When orthorhombic PdCo<sub>5</sub>NiAgIn<sub>4</sub> in Pmm2 is calculated with LDA (remark: doubtful: it includes the strain energy of another functional's geometry), the mixing energy relative to PdNi<sub>6</sub>AgIn<sub>4</sub> and PdCo<sub>6</sub>AgIn<sub>4</sub> in the Pmm2 structure is 6.089 meV/atom.
When monoclinic PdCo<sub>3</sub>Ni<sub>3</sub>AgIn<sub>4</sub> in Pm is calculated with PBEsol (remark: doubtful: it includes the strain energy of another functional's geometry), the mixing energy relative to PdNi<sub>6</sub>AgIn<sub>4</sub> and PdCo<sub>6</sub>AgIn<sub>4</sub> in the Pmm2 structure is 12.16 meV/atom.